Calculated properties

| Compound | Space group | Case | Functional | Result |
|---|---|---|---|---|
| pyrite-type OsS2 | Pa-3 | (001) surface, 11.2 Å film | r2SCAN | electron affinity (EA) 4.38 eV |
| Al3P2As | I-4m2 | (100) surface, 7.9 Å film | HSE06@PBE | E_vac − E_VBM 6.02 eV |